Calculated properties

According to HSE06 ΔSCF on r2SCAN+rVV10 geometries, a surface Hf atom (bonded to 6 O, and to N of the adsorbate; 1.5 Å below the adsorbate-free surface's top heavy atom; one of 2 alike) beside intact adsorbed W(NtBu)2(NMe2)2 on hydroxylated monoclinic HfO2(-111), with 2.3 terminal OH and 2.3 bridging OH per nm² (coverage 0.57 per nm²) (remark: its lab check passed, but had no case like this; at best metastable, as a reacted form is lower; less sure for a transition metal in a compound) has a Hf 4f7/2 relative binding energy (substrate line set to zero) of -0.05 eV.
At the harmonic transition-state theory on rev-vdW-DF2 level, loss of the Cp ligand from surface-bound AlH2Cp, with AlH₂ and Cp both left adsorbed, on Al/Ru-terminated RuAl(110) (remark: this method missed its lab check on barriers; only an estimate, as no saddle converged; further bonds break past the saddle) shows a 300 °C reverse rate constant per site at unit coverages, log10(k/s⁻¹) of 8.8 and a log10 of the fraction of gas-phase collisions with the surface that lead to reaction at 300 °C of 0.0.
According to DD-PBE0 on HSE06 geometries, a Hf–Nb defect pair (Hf_Zr–Nb_Zr) in m-zirconium oxide (charge -1, spin 1, about C1 symmetry, nucleus: Zr with 7 O at 2.07 to 2.26 Å, 3.43 Å from the atom with the most spin) (remark: hardly checked against measurements for such a metal; the isotropic part is numerically unsure by about 3 MHz; the isotropic part lacks core polarization) has a ⁹¹Zr Fermi contact term A_iso of -3.36 MHz.
At the TASK on r2SCAN geometries level, the P6₃mc phase of ZnO with 1.39% of its zinc atoms replaced by arsenic (5.9×10²⁰ cm⁻³) (periodic array of neutral dopants, at the undoped r2SCAN lattice, site symmetry m, no spin-orbit coupling) (remark: the same calculation in HSE06 missed its lab check; another form is close in energy, and other methods may prefer it) shows a Fermi energy referenced to the VBM of 2.861 eV, an increase in the optical gap ΔE_g,opt of 0.887 eV, an optical effective mass of electrons m*_opt of 0.419 m_e and an unscreened free-carrier plasma energy of 1.39 eV.
According to HSE06 hybrid DFT, a Si–O defect pair (Si_C–Oᵢ) in 4H-carborundum (space group P6₃mc, no. 186) (in its lowest form at each charge) (remark: its two charges lie on unlike sites or axes; it may have changed its form; not checked against measurements) has an ε(0/-2) − E_VBM at +2% biaxial (001) strain of 2.760 eV.
At the transition-state theory on HSE06-D3(BJ)//r2SCAN+rVV10 level, the reaction Si-H* + InCl3 → Si-InCl2* + HCl (ligand exchange on a hydrogen-ended surface) on Si(100)-(2×1), with one H on each dimer atom (1.18 nm² cell) (remark: not checked against measurements; a higher saddle may lie on the way; other bonds change too) shows a lg(r/s⁻¹) per vacant site for reaction from the gas phase at 100 °C and 1 Torr of -0.7, a lg(r/s⁻¹) per vacant site for reaction from the gas phase at 200 °C and 1 Torr of -0.2, a lg(r/s⁻¹) per vacant site for reaction from the gas phase at 300 °C and 1 Torr of 0.1, a lg(r/s⁻¹) per vacant site for reaction from the gas phase at 400 °C and 1 Torr of 0.4, a log10 of the rate constant (s⁻¹) for reaction from the adsorbed state at 100 °C of -0.7 and a log10 of the rate constant (s⁻¹) for reaction from the adsorbed state at 200 °C of 2.2.
According to r2SCAN on a learned potential's geometries, an additional O atom in a-Ni₅₅W₄₅ (mean over cells) (remark: a learned potential made the glass; too high, as those sites weren't relaxed in DFT) has a median site energy of the other sites relative to the most stable site of 1.75 eV.
At the LAK on r2SCAN geometries level, an O atom (bonded to 2 In and 1 Zn; to 3 In and 1 Zn without the defect; 2.86 Å from the defect) at an O vacancy (charge +2; the missing O was bonded to 3 In; nearest metals In at 2.0 Å, In at 2.3 Å, Zn at 3.3 Å, In at 3.3 Å and In at 3.6 Å) in amorphous In-Zn mixed oxide with a molar In-to-Zn ratio of 2:1 (remark: such values missed their lab check; a learned potential made the glass; the structure isn't a minimum in HSE06; includes a lasting rearrangement of the glass; the sign means little, as η is near 1) shows an electric quadrupole coupling constant C_Q of the O-17 nucleus of 3.07 MHz.